Formula; Space group; System; Theory; Remark; Result
cassiterite (SnO2); -; nearest-neighbor Sb_Sn–v_Sn pair, lowest formation energy configuration for each q; r²SCAN; not checked against measurements; "transition level above valence band (-2/-3) 1.25 eV; pressure coefficient of the transition level's height above the valence band (-2/-3) 11 meV/GPa; pressure coefficient of the transition level's depth below the conduction band (-2/-3) 43 meV/GPa"
MgAl2O4 spinel; Fd-3m, No. 227; Gd_Mg center; r²SCAN with HSE06 band edges + a polaron self-interaction correction; "the host's gap may be too narrow; this method missed its lab check; 4f levels left out"; "transition level above valence band (+1/0) 6.83 eV; transition level below conduction band (+1/0) 0.36 eV"
ordered Ga0.125Al0.875N; Cm, No. 8; Au_i center, atomically ordered alloy; G₀W₀@r²SCAN + r²SCAN relaxation energies; "a lower state may be missing; not converged with the cell's size; spin-orbit coupling matters here, and is left out; less sure for a partly filled d or f shell; a charge may not be stable; the host's gap may be too narrow; not checked against measurements"; "transition level above valence band (+1/0) 4.65 eV; transition level above valence band (0/-1) 4.56 eV"
ZrSiO4; I41/amd; Ca on Si's site; r²SCAN with HSE06 band edges; "a charge may not be stable; the host's gap may be too narrow; the carriers probably lie mostly on the host's atoms"; "transition level above valence band (+3/+2) 0.86 eV; transition level below conduction band (+3/+2) 5.59 eV; transition level above valence band (+2/+1) 1.02 eV; transition level below conduction band (+2/+1) 5.43 eV"
ordered In0.25Al0.75As; P-43m, No. 215; Be_In center, atomically ordered alloy; r²SCAN with HSE06 band edges + a hydrogenic model with r²SCAN's band mass; this method missed its lab check; "transition level above valence band (0/-1) 0.09 eV; transition level below conduction band (0/-1) 2.06 eV"
3R-MoS2; -; As_i center; G₀W₀@r²SCAN + r²SCAN+rVV10 relaxation energies; "a lower state may be missing; a charge may not be stable; not converged with the cell's size; not checked against measurements"; transition level above valence band (+2/+1) 0.31 eV
ordered AlSb0.75As0.25; P-43m, No. 215; Sn_Sb center, atomically ordered alloy; HSE; "spin-orbit coupling matters here, and is left out; not converged with the cell's size; a charge may not be stable; not checked against measurements"; "transition level above valence band (+1/0) 0.01 eV; transition level below conduction band (+1/0) 1.41 eV"
rhombohedral BaTiO3; R3m; Ta on Ti's site; HSE; "spin-orbit coupling matters here, and is left out; less sure for a partly filled d or f shell; the host's gap is unsure; this method missed its lab check"; "transition level above valence band (+1/0) 3.43 eV; transition level below conduction band (+1/0) 0.73 eV"